DFT results

| Compound | Space group | Case | Theory | Result |
|---|---|---|---|---|
| wurtzite LiBr | - | (10-10)-oriented surface, 10.7 Å film | DFT (PBE) | EA 2.15 eV |
| ordered Hf0.5Zr0.5N | Pmmn | - | PET-OMat-S (machine-learned potential) | polycrystalline shear modulus in the Voigt-Reuss-Hill approximation 140.6 GPa; Hill-averaged Young's modulus 352.0 GPa; ν_VRH 0.252; longitudinal acoustic velocity (polycrystalline average) 6.402 km/s; speed of sound (shear waves, polycrystal) 3.685 km/s; Θ_D (elastic) 533.0 K |
| ordered Hg0.75Zn0.25Se0.5Te0.5 | Pm | - | PET-MAD-S 1.6 (machine-learned potential) | bulk modulus B_0 43 GPa |
| LuRu2Si2 | I4/mmm | (100)-oriented surface, 4.2 Å film | DFT (PBE) | theoretical band gap 0.00 eV |